Calculated properties

reaction of neutral HF with Si(OH)3-CH2F in water that breaks the Si-C bond (cluster model of an as-made or post-plasma low-k film), with 3 extra explicit water molecules and 1 M etchant, via an associative route / LC-ωPBE-D3(BJ)/SMD//B3LYP-D4 (remark: this method missed its lab check) / Gibbs energy of the reactant complex relative to the separated reactants (25 °C): 16.9 kJ/mol / Gibbs energy of the first transition state relative to the separated reactants (Si-F forms and H transfer, 25 °C): 59.3 kJ/mol / Gibbs energy of the intermediate relative to the separated reactants (adduct, 25 °C): 32.4 kJ/mol / Gibbs energy of the second transition state relative to the separated reactants (Si-C breaks and H transfer, 25 °C): 156.9 kJ/mol / Gibbs energy of the product complex relative to the separated reactants (25 °C): -102.4 kJ/mol
the aqueous cleavage of the Si-C bond of SiF3-CH2Si(OH)3 (a cluster model of SiC or SiCO) by water, 3 further explicit waters, in pure water, associative path / PBE0-D3(BJ)/SMD//B3LYP-D4 (remark: this method missed its lab check) / Gibbs energy of the reactant complex relative to the separated reactants (25 °C): 3.9 kJ/mol / Gibbs energy of the intermediate relative to the separated reactants (adduct, 25 °C): 19.8 kJ/mol / Gibbs energy of the second transition state relative to the separated reactants (Si-C breaks and 2 H transfers, 25 °C): 152.4 kJ/mol / Gibbs energy of the product complex relative to the separated reactants (25 °C): -67.0 kJ/mol